First-principles data

* ScPd6Ga2 in C2/m, (110) surface, 7.7 Å film: TM (remark: doubtful: it includes the strain energy of another functional's geometry) specific surface energy 1.76 J m-2
* Pd2Pt4V(1 1 0) surface in C2/m, 3.5 Å thick film: PET-MAD-S 1.6 (machine-learned potential) specific surface energy 1.99 J m-2
* Ti2HfGe2(1 0 1) surface in P4/mbm, 12.2 Å thick film: HSE06 hybrid DFT (remark: doubtful: it includes the strain energy of another functional's geometry) specific surface energy 2.23 J m-2
* YMg5(10-10) surface in R32, 8.0 Å thick film: HSE06 hybrid DFT (remark: doubtful: it includes the strain energy of another functional's geometry) specific surface energy 0.81 J m-2
* Mo3N2(10-11) surface in R-3c, 6.2 Å thick film: HSE03 (remark: doubtful: it includes the strain energy of another functional's geometry) specific surface energy 2.18 J m-2
* Al2Cu4Y(1 0 1) surface in I4/mmm, 4.0 Å thick film: WC (remark: doubtful: it includes the strain energy of another functional's geometry) specific surface energy 1.66 J m-2
* Sc2Mo2C3 in C2/m, (001) surface, 15.5 Å film: DFT-LDA (remark: doubtful: it includes the strain energy of another functional's geometry) specific surface energy 2.44 J m-2
* RbAlS2 in Ama2, (110) surface, 10.5 Å film: r2SCAN meta-GGA specific surface energy 0.57 J m-2